Calculated properties

Calculations on K2FeCl2F2 [C2/m] with r²SCAN+U yield an average volume of potassium atoms by Bader partitioning of 20.1 Å³, an average volume of iron atoms by Bader partitioning of 11.0 Å³, an average volume of chlorine atoms by Bader partitioning of 32.0 Å³ and an average volume of fluorine atoms by Bader partitioning of 15.7 Å³.